## Tl2PBi (I-42d)
rMS-RPBEl results
DOS within ~0.2 eV of E_F: 0.118 states/eV per atom

## PbSn2ZnSe4 (P2/m)
DFT (PBEsol) results
DOS within ~0.2 eV of E_F: 0.122 states/eV per atom

## GeWSSe3 (Pm)
DFT-LDA results
DOS within ~0.2 eV of E_F: 0.238 states/eV per atom

## cubic CaNbO3
DFT (PBEsol) results
DOS within ~0.2 eV of E_F: 0.235 states/eV per atom
Voigt–Reuss–Hill shear modulus: 65.78 GPa
Young's modulus (Voigt–Reuss–Hill average): 177.2 GPa
elastic stiffness c11: 391.2 GPa
elastic stiffness c12: 93.10 GPa
elastic stiffness c44: 35.27 GPa